Simulation summary

| compound | case | theory | remark | initial-state Zr 3d core-level binding energy shift relative to the pristine crystal, averaged over 2 atoms at 3.4 Å from the defect center (lower value of 2 inequivalent site types at that distance) [eV] | initial-state Zr 3d core-level binding energy shift relative to the pristine crystal for an atom 3.4 Å from the defect center (higher value of 2 inequivalent site types at that distance) [eV] | initial-state Zr 3d core-level binding-energy shift relative to the perfect crystal (single atom 3.5 Å from the defect center, lower value of the 2 inequivalent sites at that distance) [eV] | initial-state Zr 3d core-level binding energy shift relative to the pristine crystal, averaged over 3 atoms at 3.5 Å from the defect center (higher value of 2 inequivalent site types at that distance) [eV] | Zr 3d initial-state CLS (binding-energy scale, perfect-crystal reference) of one atom at a distance of 3.9 Å from the defect centre [eV] |
|---|---|---|---|---|---|---|---|---|
| baddeleyite (ZrO2) | Hg substitutional on Zr, net charge -2 e | r²SCAN | such values missed their lab check, which had only other elements | -0.46 | -0.35 | -0.50 | -0.37 | -0.53 |